Formula & Case & Functional & Br–F nearest-neighbour bond length for charge +3 [Å] & Br dopant offset from the lattice site at q = +3 [Å] & Br–F nearest-neighbour bond length for charge +2 [Å] & Br dopant offset from the lattice site at q = +2 [Å] & Br–Al nearest-neighbour bond length for charge +1 [Å] & Br dopant offset from the lattice site at q = +1 [Å] \\
\hline
rhombohedral aluminium trifluoride & Br(F) defect & DFT (r2SCAN) & 2.04 & 1.45 & 2.05 & 1.18 & 2.43 & 0.84 \\